Simulation summary

| Crystal | Space group | Method | Remark | Result |
|---|---|---|---|---|
| Th3Ni3Sb4 | I-43d | DFT-r2SCAN | without LO-TO splitting | highest Γ-point phonon frequency 195 cm⁻¹ |
| In6MoO12 | R-3 | DFT-r2SCAN | - | mass density 6.98 g/cm³; energy relative to the most stable decomposition products 78 meV atom⁻¹; cohesive energy Ec 4.68 eV atom⁻¹ |